1. orthorhombic AlTiAs in Fdd2, no. 43, (010) face, film thickness 11.1 Å: PW91 D(E) averaged from about 0.2 eV below to about 0.2 eV above EF 0.703 states/eV per atom
2. orthorhombic Ta3CN2 in Amm2, no. 38, (010) face, film thickness 9.2 Å: DFT (PBE) D(E) averaged from about 0.2 eV below to about 0.2 eV above EF 0.481 states/eV per atom
3. monoclinic SnHfSe3Te in Cm, no. 8: DFT (LDA) D(E) averaged from about 0.2 eV below to about 0.2 eV above EF 0.304 states/eV per atom
4. monoclinic In2SbBi in P2_1/m, no. 11: DFT (PBEsol) D(E) averaged from about 0.2 eV below to about 0.2 eV above EF 0.274 states/eV per atom